Simulation summary

Formula & System & Functional & Kinetic energy of the TiO4 along the normal (at 114.72 fs) [eV] \\
\hline
TiN (100) (bare starting surface, added oxygen coverage 8.4 nm⁻²) & recoil ejection of TiO4 from the surface, collective outward surface-normal recoil of 29.64 eV on TiO$_{4}$ with its co-shared ligands, 1 Ti-N and 4 O-Ti substrate bonds, Ti 0.25 Å below the highest atom, 0.71 nm² cell, 0 K, one trajectory & r2SCAN molecular dynamics & 1.00 \\